First-principles data

Co substituting for Al at the Σ3 (111)[1-10] symmetric tilt grain boundary in CsCl-type RuAl (1.62 solute atoms per nm²) was studied in DFT (PBEsol) (remark: not checked against measurements), where its segregation energy at the most favorable site relative to the corresponding bulk RuAl site, negative if segregating equals -0.24 eV.